At the DFT-r2SCAN level, neutral V_Se in cupric selenate (CuSeO4) (C2/c) (36-atom supercell) shows a mean radial shift ⟨Δr⟩ of the defect's first neighbours (negative if inward) of -0.796 Å and a largest host-atom relaxation distance of 1.760 Å.

At the DFT-r2SCAN level, a neutral V-on-Co antisite (next to 8 Si) in VCo3Si5 (I-4m2) (36-atom cell) shows a mean radial shift ⟨Δr⟩ of the defect's first neighbours (negative if inward) of 0.125 Å and a largest host-atom relaxation distance of 0.289 Å.